Formula	Case	Theory	Remark	Result
an As dangling bond (backed by two Ga and one Al) with added OH near the interface of Al2O3 on As-terminated GaAs(001)	1.0 Å into the GaAs from interface 2, the lower As-terminated (001) face of GaAs against Al2O3	HISS	one site in one model; the site was built around H, so may be tight; a lower structure may be missing; the passivant also bonds to other atoms; not checked against measurements	ΔE_pass vs. O2 and H2 molecules, Fermi level at the GaAs midgap (exothermic < 0) -2.91 eV; H2O-based passivation reaction energy with 1/2 H2 by-product (negative if exothermic), Fermi energy at mid-gap of GaAs -0.16 eV
interstitial H near the interface of HfO2 on Ge(001)	3.8 Å into the amorphous HfO2 from interface 1, the upper (001) face of Ge against HfO2, bonded to 1 O at charge +1, bonded to 3 Hf at charge -1, Fermi level at the VBM of Ge, against H2 molecules	HISS	one site in one model; includes a wider rearrangement of the stack; its rebonding leaves an atom further out short of a bond; not checked against measurements	E_form(q = 0) 1.18 eV; E_form(q = -1) 1.47 eV